Simulation summary

We ran ωB97M-V/SMD//B3LYP-D4 with no outer waters on the aqueous [Pb(C5H7O2)(H2O)3]⁺ ion (roughly square pyramidal, singlet, ligand bound by 2 carbonyl O; ligand, in any protonation state: acetylacetonate) and found that its lowest Wiberg bond order from Pb to the ligand's carbonyl O is 0.34, its highest Wiberg bond order from Pb to the ligand's carbonyl O is 0.35, its lowest Wiberg bond order from Pb to water is 0.13 and its highest Wiberg bond order from Pb to water is 0.20.